Calculated properties

HfOs (Pm-3m), r2SCAN-relaxed structure; r2SCAN + SOC; Fermi velocity averaged over the Fermi surface 8.53 ×10⁵ m/s
4-atom titanium cluster on an unsupported MoS2 monolayer with one out of 16 upper-layer S atoms missing, no reaction with the surface; DFT-PBEsol (remark: the same calculation in r2SCAN+rVV10 missed its lab check; rests on an intact structure that is metastable against reacting with the surface; the flat form isn't level); energy of the heaped or upright form less the flat-lying form 1.22 eV
pristine RuAl(110), C atom (bonded to 3 H and In) of intact adsorbed InMe3, 1.00 nm⁻² coverage; r2SCAN on r2SCAN+rVV10 geometries (remark: at best metastable, as a reacted form is lower); ground-state QTAIM charge of C -0.37 e; net Bader charge of the core-ionized carbon atom, core-hole charge included -1.21 e; Bader electrons gained by the adsorbate upon core-hole creation (overestimates the charge transfer) 0.54
the gas-phase dissociative ionization e⁻ + GeCl3(NiPr2) → GeCl2(NiPr2) + Cl⁺ + 2 e⁻; r2SCAN-D4//ωB97X-D3(BJ) (remark: not checked against measurements); 0 K thermochemical limit for the reaction 16.65 eV